Computed values

Task: estimate the rev-vdW-DF2 on r²SCAN+rVV10 geometries result for one Ir atom on free-standing monolayer 1H-WS2 with two neighbouring empty S columns (remark: not checked against measurements; leaving the opening costs more).
Answer: cross-layer diffusion barrier starting at the landing site 1.27 eV

Task: estimate the HSE06+rVV10 on r²SCAN+rVV10 geometries result for single Cr atom on freestanding pristine hexagonal bilayer SiO$_{2}$ (remark: not checked against measurements).
Answer: cross-layer diffusion barrier starting at the landing site 0.65 eV